ordered Hg₀.₅Zn₀.₅S [P3m1]; LDA; calculated E_gap (HOMO-LUMO): 0.064 eV
ScInN2 [R-3m], neutral N vacancy (next to 6 In), 32-atom cell; LDA; calculated E_gap (HOMO-LUMO): 0.000 eV
Sc3AlN4 [Cmmm], C substituting for N (next to 2 Al and 4 Sc), 12.5% C; PBEsol; calculated E_gap (HOMO-LUMO): 0.000 eV
Cs₄SnS₄ [P4̄3m], Cl_S center, 1/16 substitution; HSE06@PBE; calculated E_gap (HOMO-LUMO): 1.159 eV; total spin moment per cell: 1 Bohr magnetons; maximum local spin moment: 0.139 Bohr magnetons